Calculated properties

At the HSE06 (partly with r2SCAN force constants) + T-matrix and Boltzmann transport level, a substitutional fluorine impurity at the oxygen site (F_O) in rutile GeO2 (q = +1, without phonon-carrier scattering, orientational average) (remark: the same calculation in r2SCAN missed its lab check on dopants that give free carriers; the defect's scattering is probably a little low) shows a defect density threshold for 10% suppression of κ_ph at T = 300 K of 1.2e+20 cm⁻³.

At the r²SCAN level, interstitial F in InGaZnO4 (space group P2/m) (with its cations ordered, net spin 2 μB at charge +1 and 1 μB at charge 0, in a metastable form at charge 0) (remark: the same atoms are lower as another defect; one charge would lose its carrier to a band; this method missed its lab check) shows a trap level E_t − E_v (+/0) of -0.18 eV and a trap depth E_c − E_t (+/0) of 1.97 eV.

At the r2SCAN+rVV10 level, the reaction Hacac → C5H7O2* + H* (by C-H scission; Hacac = acetylacetone (enol)) on Ru(0001) (clean surface) (1.01 nm² supercell) shows a QTAIM charge of the reacting C atom at the transition state of -0.11 e and a QTAIM charge of the reacting H atom at the transition state of -0.02 e.

According to optB88-vdW//rev-vdW-DF2, N2H4 adsorbed on the MeCp-precovered Ir(111) surface (1.9 MeCp/nm²) (surface cell area 1.61 nm²) (remark: the same calculation in rev-vdW-DF2 missed its lab check on clean surfaces) has a surface binding energy of the adsorbate, E_b (negative if bound) of -1.26 eV.

According to r²SCAN, carbon at an interstitial site (C_i) in W (space group Im-3m, cubic) (energetically preferred site, C with 6 neighboring W) has a C vibrational energy ħω (lowest of three modes, frozen host lattice) of 67 meV, a C LVM energy (middle of 3 modes, fixed host) of 67 meV and a vibrational quantum hν of C in a rigid host (stiffest of three modes) of 126 meV.

At the r2SCAN-D4//ωB97X-D3(BJ) level, gaseous CHF=CF (name: 1,2-difluorovinyl radical) (remark: not checked against measurements) shows an ionization energy without geometry relaxation of 10.28 eV, a vertical electron affinity of 1.02 eV and a vertical electron detachment energy of the anion of 2.40 eV.

At the CCSD(T)//ωB97X-D3(BJ) level, the gas-phase dissociative ionization e⁻ + B(tBu)Cl2 → B(tBu)Cl + Cl⁺ + 2 e⁻ (remark: not checked against measurements) shows a thermochemical threshold at 0 K of 18.09 eV.

According to transition-state theory on rev-vdW-DF2//r2SCAN+rVV10, the reaction O-H* + SiH3Me → O-SiH2Me* + H2 (SiH3Me = methylsilane) on amorphous HfO2 film surface with an areal OH density of 6.7/nm² (at a gas pressure of 10 Pa, in a 1.19 nm² simulation cell) (remark: this method missed its lab check on sticking probabilities; one patch of a glass that a learned potential made; other bonds change too) has a log10 of the net rate per site in s⁻¹ at 150 °C, for this reaction in the absence of competing ones of -1.7, a log10 of the net rate per site in s⁻¹ at 250 °C, for this reaction in the absence of competing ones of -1.5, a log10 of the net rate per site in s⁻¹ at 350 °C, for this reaction in the absence of competing ones of -1.3 and a log10 of the net rate per site in s⁻¹ at 450 °C, for this reaction in the absence of competing ones of -1.1.

At the DD-r2SCAN + one-dimensional multiphonon theory with HSE06 coupling level, Pt on Si's site in diamond cubic Si (space group Fd-3m) (net spin 0 μB at charge 0 and 1 μB at charge -1) (remark: the spin is unsure; the carrier changes its orbital on the way; from an extrapolated curve; such values missed their lab check badly, and real capture can be far faster) shows an electron capture cross-section σ_n at 300 K via direct multiphonon emission, defect charge q = 0 before capture of 1.9e-16 cm².

At the PBEsol (partly with r2SCAN force constants) + T-matrix and Boltzmann transport level, a substitutional zinc impurity (Zn_C) in diamond (C) (charge state +1, 3 unpaired electrons, free-carrier scattering neglected) (remark: the same calculation in r2SCAN missed its lab check on dopants that give free carriers; leaves out scattering by the defect's spin or reorientation; from a small supercell, whose images affect the defect strongly) shows a lattice thermal conductivity κ_L (300 K, 1e17 defects/cm³) of 2290 W/m-K, a phonon thermal conductivity at 300 K and a defect density of 1 × 10¹⁸ cm⁻³ of 2150 W/m-K, a lattice thermal conductivity at 300 K for a defect concentration of 1 × 10¹⁹ cm⁻³ of 1560 W/m-K and a κ_latt(300 K) at a defect concentration of 1×10²⁰ cm⁻³ of 592 W/m-K.

At the r²SCAN level, a substitutional platinum impurity at the yttrium site (Pt_Y) in C-type Y2O3 (24d Wyckoff site with 6 oxygen neighbors, average site–O distance 2.28 Å) (remark: the spin is unsure) shows a number of unpaired electrons per defect of charge +3 of 2, a number of unpaired electrons per defect of charge +2 of 1, a number of unpaired electrons per defect of charge +1 of 0.0, a number of unpaired electrons per defect of charge 0 of 1, a number of unpaired electrons per defect of charge -1 of 0.0 and a number of unpaired electrons per defect of charge -3 of 0.0.

According to PBEsol, polar orthorhombic ZrO2 (space group 29) with a cation-site Si fraction of 6.25% ((111) film, 0% biaxial strain, Zr30Si2O64 SQS cell, single domain, axis 1 = long axis, axis 3 ∥ P (fluorite reference)) (remark: not checked against measurements) has a substrate-clamped piezoelectric constant d33,f in the out-of-plane direction of -2.97 pm/V.

According to r2SCAN+rVV10, a surface Si atom (bonded to 3 O and C; 2.7 Å below the adsorbate-free surface's top heavy atom) beside reacted XeF2 (split into Xe (with no bond to the surface), CH3F (with CH3 from the slab, with no bond to the surface) and F (on Si)) on amorphous SiO2 with 4.1 Si-CH3 per nm² (coverage 0.69 per nm²) (remark: one small patch, and a learned potential made the glass; other products may be lower) has a shortest Si–O bond of 1.64 Å, a longest Si–O bond length of 1.65 Å and a bonded Si–C distance of 1.84 Å.

At the PBEsol on HSE06 geometries level, the oxygen-vacancy pair (O_As–V_Ga) in cubic GaAs (net charge -1, electron spin 1/2, roughly Cs local symmetry) shows a spin population summed over all As atoms of 0.81 electrons, a spin population summed over all Ga atoms of 0.19 electrons and a spin population summed over all O atoms of 0.00 electrons.

At the RPBE + harmonic transition-state theory on rescaled rev-vdW-DF2 geometries and vibrations level, B migration at Ta(110) (toward the bulk) (B areal density 1.6 nm⁻², from the energetically preferred site in the top 2.15 Å to that 2.15–4.3 Å below the surface) (remark: not checked against measurements) shows a log10 k (k in s⁻¹) at 200 °C of -3.0, a log10 k (k in s⁻¹) at 300 °C of -0.2 and a log10 k (k in s⁻¹) at 400 °C of 1.8.

According to PBE0-D3(BJ)/SMD//B3LYP-D4, aqueous Si-Si hydrolysis in SiGe modeled as the SiH2(OH)-Si(SiH3)(GeH3)2 cluster (3 further explicit waters, in pure water, a second alternative to the lowest path found, associative path) (remark: this method missed its lab check; the vibrations don't confirm a saddle) has a ΔG‡ at 25 °C (maximum rise in G from the reactants or any prior minimum) of 82.0 kJ/mol.

At the RPBE at r2SCAN's lattice level, the carbon-oxygen pair (C_Si–O_C) in 4H-SiC (4H, q = +2, Cs symmetry) shows an average distance between the defect C atom and 3 neighboring C atoms of 1.523 Å and an average distance between the defect O atom and 3 neighboring Si atoms of 1.849 Å.

At the rev-vdW-DF2 level, an ordered monolayer of the phosphonic acid C8H19O3P (R-PO(OH)2 → RPO3* + H2, R = octyl) on bare Au(111) (3.92 molecules per nm², 2 per cell) (remark: this kind of calculation missed its lab check; without the herringbone reconstruction) shows a monolayer height, measured from the uncoated surface's highest atom to the molecules' highest atom with H omitted of 10.3 Å.

According to PBEsol, lithium at an interstitial site (Li_i) in sinoite (Si2N2O) (minimum-energy geometry along the jump path) (remark: not checked against measurements) has a relaxation volume of the defect with charge +1, electron chemical potential at the VBM of -8.4 Å³ and a relaxation volume for q = +1, E_F at the CBM of 2.0 Å³.

At the scalar-relativistic CCSD(T) level, the isolated neutral Ga–Sn diatomic system (lowest-energy state found, with respect to the isolated atoms) (remark: not checked against measurements) shows an interatomic potential at 2.4 Å of -1.800 eV.

According to optB88-vdW//rev-vdW-DF2, CoH(PF3)4 on the mixed aluminum/cobalt-terminated CoAl (110) surface (remark: the same calculation in rev-vdW-DF2 missed its lab check) has a surface binding energy of the adsorbate, E_b (negative if bound) of -0.72 eV and a ΔE_form (ref. Co(s), HF(g), PH3(g), H2(g)) of -8.93 eV.

At the rev-vdW-DF2 level, loss of one H atom from adsorbed CH3CH to the surface, forming CH3C* and H*, on Si-terminated Mo3Si(110) (remark: this method missed its lab check) shows a barrier height from the adsorbed reactant to the transition state of 0.41 eV.

At the RPBE on rescaled r2SCAN geometries level, a free-standing 0.61 nm thick (100) film of Al3Sc (space group Pm-3m) (3 atomic layers, both faces Al-terminated, with 6 O atoms/nm² adsorbed in an ordered layer on the top face, 300 K, current along [011]) (remark: not checked against measurements) shows a width-normalized ballistic conductance of 3.81 G₀/nm, a ballistic conductance per unit cross-sectional area of 0.475 ×10¹⁵ S/m², a Sharvin conductance per unit area relative to the bulk value of 0.847, a relative conductivity σ/σ_bulk (constant-τ approximation, same τ for both) of 0.708 and a ballistic conductance relative to the clean film along the same crystal direction of 0.665.

According to r2SCAN+rVV10, wurtzite GaN with Zn on 25% of the cation sites and Ti on 25% of the cation sites (stress-free, one quasi-random Ga24Zn12Ti12N48 cell, lowest unconstrained path found for polarization reversal in 48 formula units) (remark: not checked against measurements) has a ferroelectric switching energy barrier of 91.3 meV per formula unit.

At the LAK on r2SCAN geometries level, a Zn atom (bonded to 4 O at 1.87 to 2.26 Å) in amorphous InGaZnO_x (In/Ga/Zn molar ratio 1/2/1) (melt-quench model no. 4, without defects) (remark: such values missed their lab check; a learned potential made the glass) shows a ⁶⁷Zn NQCC (C_Q) of 40.3 MHz.

At the r2SCAN+rVV10 level, the reaction Ru(dmbd)(CO)3 → Ru(dmbd)(CO)2* + CO (Ru(dmbd)(CO)3 = tricarbonyl(2,3-dimethylbutadiene)ruthenium) on hydroxylated monoclinic ZrO2(-111), with 4.5 bridging OH per nm² (1.33 nm² cell) (remark: this method missed its lab check on barriers) shows an E_a from the adsorbed state of 1.39 eV and a ΔE‡ relative to the separated reactants of 0.45 eV.

According to PBEsol, Y,Ga-codoped m-Hf0.5Zr0.5O2 (P21/c), 6.25% Y and 6.25% Ga per cation site, compensating V_O on 3.12% of O sites (unstressed, disorder represented by a single Hf14Zr14Y2Ga2O62 quasirandom cell) (remark: not checked against measurements) has a smallest pseudocubic lattice constant of 5.135 Å, a b_pc (a_pc ≤ b_pc ≤ c_pc) of 5.174 Å and a maximum pseudocubic lattice parameter of 5.297 Å.

At the HSE06 on r2SCAN geometries level, an O atom (bonded to 1 In, 1 Ga and 2 Zn at 1.88 to 2.28 Å) in amorphous InGaZnO_x (In/Ga/Zn molar ratio 2/3/1) (melt-quench model no. 1, without defects) (remark: such values missed their lab check; a learned potential made the glass) shows a C_Q(¹⁷O) of 4.41 MHz.

According to r²SCAN, a hydroxyl's O at interstitial H (charge -1; with two electrons trapped on metals) in amorphous InGaZnO_x (In/Ga/Zn molar ratio 2/1/1) (remark: such values missed their lab check; a learned potential made the glass; most sites may ionize in a larger cell; some sites aren't minima in HSE06; most sites include a lasting rearrangement of the glass; most sites are probably less stable than at charge +1) has a mean absolute ¹⁷O NQCC (C_Q) of 27 oxygen sites of 5.27 MHz, a smallest absolute ¹⁷O NQCC (C_Q) of 27 oxygen sites of 2.08 MHz, an unsigned ¹⁷O QCC (C_Q), max. over 27 sites of 7.01 MHz, a 1σ spread in the magnitude of C_Q(¹⁷O) across 27 sites of 1.13 MHz, a 5-site mean of the magnitude of C_Q = eQV_zz/h for O-17 bound to 2 In and 1 Zn of 5.60 MHz and a size of the quadrupole coupling C_Q of ¹⁷O (mean over the 6 sites where it's bonded to 3 In) of 5.04 MHz.

According to PBEsol, the tetragonal (P42/nmc) phase of ZrO2 doped with Zn on 3.12% of cation sites, with 1.56% of the O sites vacant for charge compensation (ε_xx = ε_yy = -2% referred to the polar phase's (001) plane, this phase's own lowest-energy orientation, one SQS realization, Zr31ZnO63) (remark: not checked against measurements) has a mean electronic dielectric constant of 5.53.

According to rev-vdW-DF2, single Li atom on freestanding 1H-TaS2 monolayer with an S divacancy formed by removing the top and bottom S atoms of one column (remark: the same calculation in r2SCAN+rVV10 missed its lab check) has a transition-state energy for penetration relative to the free atom of -0.21 eV, a ΔE_TS for passing through the sheet (ref. bulk Li) of 1.35 eV and a transition-state energy for passing through the sheet, relative to an adatom on the pristine sheet of 3.38 eV.

According to HISS + transition-state theory with a kT/h prefactor, an O vacancy near the interface of SiO2 on both polar faces of 4H-SiC (0.4 Å into the amorphous SiO2 from interface 2, the C face, (000-1), of 4H-SiC against SiO2, total charge 0, reaction: Si-C + H2O → Si-OH + H-C) (remark: one path at one site in one model; not checked against measurements) has a log10 of the forward rate constant (s⁻¹) from the ZPE-corrected barrier at 125 °C of 10.5, a log10 of the forward rate constant (s⁻¹) from the ZPE-corrected barrier at 400 °C of 11.7, a log10 of the backward rate constant in s⁻¹, including ZPE correction, at 125 °C of -27.7 and a log10 of the backward rate constant in s⁻¹, including ZPE correction, at 400 °C of -10.9.